Computed values

O at a vacancy of Pd near Pd on Al's site in Pd2Al3 (P-3m1) (replacing one 2d Al atom) was studied in DFT (r2SCAN) (remark: not checked against measurements), where its formation energy relative to that of interstitial O next to a vacancy of Al, vacancy on the 2d Al site equals -0.56 eV.